Computed values

| compound | symmetry | theory | result |
|---|---|---|---|
| tetragonal HfNbIn₂ | P4/mmm | DFT (r2SCAN) | Hf 5d PDOS at EF (states/eV/Hf atom) 0.59; Nb 4d PDOS at EF (states/eV/Nb atom) 0.83; In 5s PDOS at EF (states/eV/In atom) 0.009; In 5p PDOS at EF (states/eV/In atom) 0.12 |
| monoclinic Ti₃Ni₇P₄ | C2/m | DFT (r2SCAN) | Ti 3d PDOS at EF (states/eV/Ti atom) 0.84; Ni 3d PDOS at EF (states/eV/Ni atom) 0.50; P 3p PDOS at EF (states/eV/P atom) 0.16 |
| orthorhombic Zr₅Ga₂Se₂ | Cmce | DFT (r2SCAN) | Zr 4d PDOS at EF (states/eV/Zr atom) 0.55; Ga 4s PDOS at EF (states/eV/Ga atom) 0.005; Ga 4p PDOS at EF (states/eV/Ga atom) 0.058; Se 4p PDOS at EF (states/eV/Se atom) 0.058 |
| tetragonal Sc₂Au₂Sn | P4/mbm | DFT (r2SCAN) | Sc 3d PDOS at EF (states/eV/Sc atom) 0.51; Au 5d PDOS at EF (states/eV/Au atom) 0.043; Sn 5s PDOS at EF (states/eV/Sn atom) 0.029; Sn 5p PDOS at EF (states/eV/Sn atom) 0.22 |
| tetragonal BaZnIn₂Sn | I4mm | DFT (r2SCAN) | Ba 5d PDOS at EF (states/eV/Ba atom) 0.19; Zn 3d PDOS at EF (states/eV/Zn atom) 0.004; In 5s PDOS at EF (states/eV/In atom) 0.059; In 5p PDOS at EF (states/eV/In atom) 0.21; Sn 5s PDOS at EF (states/eV/Sn atom) 0.009; Sn 5p PDOS at EF (states/eV/Sn atom) 0.22 |
| tetragonal Sc₄GeCAs | I4mm | DFT (r2SCAN) | Sc 3d PDOS at EF (states/eV/Sc atom) 1.02; Ge 4s PDOS at EF (states/eV/Ge atom) 0.005; Ge 4p PDOS at EF (states/eV/Ge atom) 0.064; C 2p PDOS at EF (states/eV/C atom) 0.044; As 4s PDOS at EF (states/eV/As atom) 0.008; As 4p PDOS at EF (states/eV/As atom) 0.056 |
| UNpSbN2 | I4mm | DFT (r2SCAN) | N 2p PDOS at EF (states/eV/N atom) 0.006 |
| orthorhombic Sc₃CuAl | Cmcm | DFT (r2SCAN) | Sc 3d PDOS at EF (states/eV/Sc atom) 0.78; Cu 3d PDOS at EF (states/eV/Cu atom) 0.18; Al 3p PDOS at EF (states/eV/Al atom) 0.41 |
| tetragonal Mg₂Ir₂P | P4/mbm | DFT (r2SCAN) | Ir 5d PDOS at EF (states/eV/Ir atom) 0.65; P 3p PDOS at EF (states/eV/P atom) 0.40 |
| hexagonal Pt₄Sn₅ | P6₃/mmc | DFT (r2SCAN) | Pt 5d PDOS at EF (states/eV/Pt atom) 0.20; Sn 5s PDOS at EF (states/eV/Sn atom) 0.067; Sn 5p PDOS at EF (states/eV/Sn atom) 0.28 |
| Ca4LaGa5 | P4/mmm | DFT (r2SCAN) | Ca 3d PDOS at EF (states/eV/Ca atom) 0.30; La 5d PDOS at EF (states/eV/La atom) 0.82; La 4f PDOS at EF (states/eV/La atom) 0.11; Ga 4s PDOS at EF (states/eV/Ga atom) 0.039; Ga 4p PDOS at EF (states/eV/Ga atom) 0.50 |
| tetragonal Mg₅AuGa₄ | P4/mmm | DFT (r2SCAN) | Au 5d PDOS at EF (states/eV/Au atom) 0.049; Ga 4s PDOS at EF (states/eV/Ga atom) 0.11; Ga 4p PDOS at EF (states/eV/Ga atom) 0.44 |
| hexagonal Zr₄ZnAlC₂ | P6̄m2 | DFT (r2SCAN) | Zr 4d PDOS at EF (states/eV/Zr atom) 0.88; Zn 3d PDOS at EF (states/eV/Zn atom) 0.018; Al 3p PDOS at EF (states/eV/Al atom) 0.23; C 2p PDOS at EF (states/eV/C atom) 0.15 |
| orthorhombic Y₁₁Au₄In₉ | Cmmm | DFT (r2SCAN) | Y 4d PDOS at EF (states/eV/Y atom) 0.71; Au 5d PDOS at EF (states/eV/Au atom) 0.070; In 5s PDOS at EF (states/eV/In atom) 0.032; In 5p PDOS at EF (states/eV/In atom) 0.29 |
| trigonal MgTa₃Fe₈ | P3m1 | DFT (r2SCAN) | Ta 5d PDOS at EF (states/eV/Ta atom) 0.90; Fe 3d PDOS at EF (states/eV/Fe atom) 0.56 |
| tetragonal Ca₂Pt₇AlP₃ | I4̄m2 | DFT (r2SCAN) | Ca 3d PDOS at EF (states/eV/Ca atom) 0.14; Pt 5d PDOS at EF (states/eV/Pt atom) 0.30; Al 3p PDOS at EF (states/eV/Al atom) 0.11; P 3p PDOS at EF (states/eV/P atom) 0.30 |
| hexagonal Pd₆In₂Bi | P6̄2m | DFT (r2SCAN) | Pd 4d PDOS at EF (states/eV/Pd atom) 0.25; In 5s PDOS at EF (states/eV/In atom) 0.11; In 5p PDOS at EF (states/eV/In atom) 0.33; Bi 6s PDOS at EF (states/eV/Bi atom) 0.070; Bi 6p PDOS at EF (states/eV/Bi atom) 0.47 |
| orthorhombic Ca₈Rh₃Au₂ | Cmmm | DFT (r2SCAN) | Ca 3d PDOS at EF (states/eV/Ca atom) 0.23; Rh 4d PDOS at EF (states/eV/Rh atom) 0.19; Au 5d PDOS at EF (states/eV/Au atom) 0.010 |
| monoclinic Zr₂Cr₄Zn₃C₃ | C2/c | DFT (r2SCAN) | Zr 4d PDOS at EF (states/eV/Zr atom) 0.45; Cr 3d PDOS at EF (states/eV/Cr atom) 0.73; Zn 3d PDOS at EF (states/eV/Zn atom) 0.015; C 2p PDOS at EF (states/eV/C atom) 0.12 |
| tetragonal BaNiSn₃ | I4mm | DFT (r2SCAN) | Ba 5d PDOS at EF (states/eV/Ba atom) 0.22; Ni 3d PDOS at EF (states/eV/Ni atom) 0.43; Sn 5s PDOS at EF (states/eV/Sn atom) 0.056; Sn 5p PDOS at EF (states/eV/Sn atom) 0.33 |
| ScGe3 | Pm-3m | DFT (r2SCAN) | Sc 3d PDOS at EF (states/eV/Sc atom) 0.63; Ge 4s PDOS at EF (states/eV/Ge atom) 0.10; Ge 4p PDOS at EF (states/eV/Ge atom) 0.38 |
| TaPdAu2 | P21/m | DFT (r2SCAN) | Ta 5d PDOS at EF (states/eV/Ta atom) 1.02; Pd 4d PDOS at EF (states/eV/Pd atom) 0.22; Au 5d PDOS at EF (states/eV/Au atom) 0.11 |
| Ta3VMo2 | P4/mmm | DFT (r2SCAN) | Ta 5d PDOS at EF (states/eV/Ta atom) 0.62; V 3d PDOS at EF (states/eV/V atom) 1.12; Mo 4d PDOS at EF (states/eV/Mo atom) 0.63 |
| cubic Pd₇Te | Fm3̄m | DFT (r2SCAN) | Pd 4d PDOS at EF (states/eV/Pd atom) 1.34; Te 5s PDOS at EF (states/eV/Te atom) 0.041; Te 5p PDOS at EF (states/eV/Te atom) 0.63 |